[r²SCAN] intermetallic OsCu63 (Fm-3m): mean atomic volume = 11.5 Å³ per atom
[r²SCAN] intermetallic FePd7 (I4/mmm): mean atomic volume = 14.7 Å³ per atom
[r²SCAN] CuIn3Sb2Te2 (P-4m2): mean atomic volume = 32.8 Å³ per atom
[r²SCAN+rVV10] LiSmSe2 (I41/amd): mean atomic volume = 24.1 Å³ per atom